When the point defect Cr_{Sr} in Sr4Se3S (P4/mmm) (2h site at (0.5, 0.5, 0.25)) is calculated with r2SCAN+rVV10 with HSE06 band edges, the zero phonon line (electron capture at charge +1) is 1.76 eV, the relaxation energy (electron capture at charge +1) is 0.75 eV, the mean phonon energy (electron capture at charge +1) is 17 meV, the lower bound on the Huang Rhys factor (electron capture at charge +1) is 43.0, the classical barrier to nonradiative capture (electron capture at charge +1) is 0.34 eV and the emission peak if radiative (electron capture at charge +1) is 1.02 eV. When the point defect Cl_{O} in layered perovskite Ti2La2O7 (P2_1) (Wyckoff 2a (0.4, 0.76, 0.06), at the chemical potential limit that most favors the defect) is calculated with r2SCAN with HSE06 band edges (remark: further charges may be stable), the formation energy with Fermi level in mid gap is -0.05 eV.